First-principles data

With HSE, we obtain for the (010) surface of AgInHfS3 in Cmcm (22.5 Å film) an electron affinity of 4.21 eV.
With SCAN+rVV10, we obtain for a (100)-oriented surface of zinc tantalum nitride (Zn₂TaN₃) in Cmc2₁ (film thickness 4.9 Å) an electron affinity of 3.25 eV.
Calculations on a (100)-oriented surface of strontium gallium niobium oxide (Sr₂GaNbO₆) in I4/m (film thickness 8.3 Å) with r²SCAN yield an electron affinity of 2.78 eV.
With WC, we obtain for a (10-10)-oriented surface of cobalt tin fluoride (CoSnF₆) in R-3 (film thickness 6.0 Å) an electron affinity of 6.44 eV.